Computed values

Q: What does PET-OMAD-S+D3(BJ) (machine-learned potential) give for RbLiS in P63/mmc, no. 194?
A: The enthalpy of formation is -1.31 eV atom⁻¹.

Task: estimate the LAK result for Ge2SbGaTe5 in P3m1, no. 156 (remark: doubtful: it includes the strain energy of another functional's geometry).
Answer: enthalpy of formation 0.02 eV atom⁻¹

Q: What does r2SCAN give for Ta2NbN3 in Imm2, no. 44 (Imm2 chemical order, 50% hetero-pairs) (remark: doubtful: it includes the strain energy of another functional's geometry)?
A: The enthalpy of formation is -1.31 eV atom⁻¹.

Task: estimate the r2SCAN result for RuCoNiSi6 in I4mm, no. 107 (remark: doubtful: it includes the strain energy of another functional's geometry).
Answer: enthalpy of formation -0.37 eV atom⁻¹

Q: What does LDA give for MoTaNbC3 in I4mm?
A: The enthalpy of formation is -0.43 eV atom⁻¹.

Task: estimate the MACE-MPA-0 (machine-learned potential) result for Pd8In3Sn in P-6m2, no. 187.
Answer: enthalpy of formation -0.50 eV atom⁻¹

Task: estimate the r²SCAN+D3(BJ) result for PaOBr3 in C2/m.
Answer: enthalpy of formation -2.45 eV atom⁻¹

Task: estimate the PBE result for HfTaNbC3 in P-3m1 (P-3m1 order with 0% unlike pairs).
Answer: enthalpy of formation -0.77 eV atom⁻¹

Q: What does LDA give for Ca2Cd3As3 in P4mm, no. 99 (remark: doubtful: it includes the strain energy of another functional's geometry)?
A: The enthalpy of formation is -0.46 eV atom⁻¹.

Task: estimate the LAK result for Y2Sc4AlN7 in R3m, no. 160 (remark: doubtful: it includes the strain energy of another functional's geometry).
Answer: enthalpy of formation -1.83 eV atom⁻¹

Task: estimate the SevenNet-0+D3(BJ) (machine-learned potential) result for Al4TeSe2S in P3m1, no. 156.
Answer: enthalpy of formation -0.60 eV atom⁻¹

Task: estimate the PBEsol result for A15 Nb3Si in Pm-3n.
Answer: enthalpy of formation -0.42 eV atom⁻¹

Q: What does MACE-MPA-0 (machine-learned potential) give for NbAg3 in Pm-3m, no. 221?
A: The enthalpy of formation is 0.50 eV atom⁻¹.

Task: estimate the PBE result for VMnB3 in Cmcm, no. 63.
Answer: enthalpy of formation -0.66 eV atom⁻¹

Q: What does BLYP give for LiAg2Al in P4/mmm, no. 123?
A: The enthalpy of formation is -0.24 eV atom⁻¹.

Task: estimate the PBEsol result for TiSiC2 in P63mc, no. 186.
Answer: enthalpy of formation -0.09 eV atom⁻¹

Q: What does PBEsol give for Nb3VC2N2 in Cm, no. 8?
A: The enthalpy of formation is -0.77 eV atom⁻¹.

Task: estimate the PBE result for Si9C in Cm, no. 8.
Answer: enthalpy of formation 0.12 eV atom⁻¹

Task: estimate the PBEsol result for Ruddlesden-Popper Ba2ZrS4 (remark: doubtful: it includes the strain energy of another functional's geometry).
Answer: enthalpy of formation -1.97 eV atom⁻¹

Q: What does PBEsol give for Cd2SeTe in P2, no. 3?
A: The enthalpy of formation is -0.38 eV atom⁻¹.

Q: What does PBEsol give for WC2SiO8 in P3 (remark: doubtful: it includes the strain energy of another functional's geometry)?
A: The enthalpy of formation is -1.32 eV atom⁻¹.

Q: What does PET-OMat-S (machine-learned potential) give for HfTaC2 in P-4m2, no. 115?
A: The enthalpy of formation is -0.27 eV atom⁻¹.

Q: What does PET-OMat-S (machine-learned potential) give for Hf5TaC4 in P3m1, no. 156?
A: The enthalpy of formation is -0.71 eV atom⁻¹.

Q: What does PBEsol give for Cd2Zn2S3Te in Pmmm?
A: The enthalpy of formation is -0.34 eV atom⁻¹.

Q: What does PBEsol give for Hg2ZnSeTe2 in I-4m2?
A: The enthalpy of formation is -0.24 eV atom⁻¹.

Task: estimate the PBEsol result for In4AsPN2 in P-42m, no. 111.
Answer: enthalpy of formation 0.06 eV atom⁻¹

Task: estimate the r2SCAN result for Pb2ZrTiO6 (PZT 50/50) in Pmm2, no. 25 (remark: doubtful: it includes the strain energy of another functional's geometry).
Answer: enthalpy of formation -2.68 eV atom⁻¹

Q: What does PBEsol give for WMoS6 in P4mm (remark: doubtful: it relaxed to a cell whose proportions differ from the given one's by over 8%)?
A: The enthalpy of formation is -0.06 eV atom⁻¹.

Q: What does PBEsol give for Pb3C5 in Cm, no. 8 (remark: doubtful: it includes the strain energy of another functional's geometry)?
A: The enthalpy of formation is 1.37 eV atom⁻¹.

Task: estimate the revPBE result for NaInPCl in P-6m2, no. 187 (remark: doubtful: it includes the strain energy of another functional's geometry).
Answer: enthalpy of formation -0.34 eV atom⁻¹

Task: estimate the PBE+U result for LiCaNiF6 in P-31c.
Answer: enthalpy of formation -3.01 eV atom⁻¹

Q: What does LDA give for GaAl5P3As3 in P3m1, no. 156 (remark: doubtful: it includes the strain energy of another functional's geometry)?
A: The enthalpy of formation is -0.52 eV atom⁻¹.